First-principles data

* CsCl-type RuAl(110) + 1 adsorbed Si atom per cell, cell cross-section parallel to the surface: 101 Å²: PBEsol + Boltzmann transport (remark: the same calculation in r2SCAN missed its lab check on pure metals) diffuse scattering fraction 1 - p (0 for specular scattering) 0.561, Δρ·d per surface, thick-film limit, averaged over current directions 6.10 μΩ cm nm, surface-scattering contribution to the resistivity–thickness product per surface, thick-film limit, current along [001] 2.18 μΩ cm nm, surface-scattering contribution to the resistivity–thickness product per surface, thick-film limit, current along [1-10] 10.03 μΩ cm nm, σ_diff per defect 14.3 Å², excess ρ·t over the clean surface for a normalized defect density of 1 nm⁻² 1.55 μΩ cm nm
* bare Mo(110), N atom (in N2; bonded to N, and to 3 Mo of the surface; one of 2 alike) of reacted N2O (split into N2 (on Mo) and O (on Mo)), coverage 0.89 per nm²: PBEsol ΔSCF on r2SCAN+rVV10 geometries (remark: not checked against measurements; other products may be lower) N 1s binding energy shift relative to N bonded to N in gas-phase N2O, after adding the work function of the adsorbate-free surface -5.17 eV
* Be-doped zincblende Al0.67Sc0.33N (18.8% cation substitution) with charge-compensating vacancies on 6.25% of the N sites, σ = 0, single SQS configuration, Al23Sc16Be9N45: r2SCAN+rVV10 (remark: not checked against measurements) unit-cell edge length a 4.485 Å
* gas-phase dissociative electron attachment e⁻ + MeOH → CH2OH + H⁻, parent molecule: methanol: B2GP-PLYP-D3(BJ)//ωB97X-D3(BJ) (remark: not checked against measurements) minimum energy thermochemically required for the reaction at 0 K 3.47 eV
* Ir(111) at a terrace loading of 3.9 Br/nm², etch step *IrBr2 + *Br → IrBr3(g) (the Ir is an adatom, and takes Br from the terrace), cell area 1.02 nm²: rev-vdW-DF2//r2SCAN+rVV10 (remark: not checked against measurements) reaction energy with the products still adsorbed 0.02 eV
* zinc-blende boron monophosphide, Al interstitial: DD-RSH-CAM (remark: this charge state isn't settled) r_min(Al–B), charge state q = 0 1.99 Å
* a-HfO2 with an OH site density of 6.7 sites/nm², imidazole adsorbed, supercell area of 1.19 nm²: transition-state theory on optB88-vdW//r2SCAN+rVV10 (remark: not checked against measurements; one patch of a glass that a learned potential made) activation energy for molecular desorption from the Arrhenius equation at 250 °C 1.40 eV, log10[k_des,mol (s⁻¹)] at 150 °C 0.9, log10[k_des,mol (s⁻¹)] at 250 °C 4.1, log10[k_des,mol (s⁻¹)] at 350 °C 6.2, log10[k_des,mol (s⁻¹)] at 450 °C 7.8
* low quartz (silicon dioxide), Au atom occupying a Si lattice site, charge +1, spin 1, about C1 symmetry, nucleus: O with 2 Si at 1.60 to 1.62 Å, 4.21 Å from the atom with the most spin: PBEsol on HSE06 geometries isotropic ¹⁷O hyperfine constant A_iso -0.32 MHz, oxygen-17 anisotropic hyperfine constant b, defined by A∥ = a + 2b -4.18 MHz, CQ(¹⁷O) -4.46 MHz, local spin population from Voronoi analysis 0.050 electrons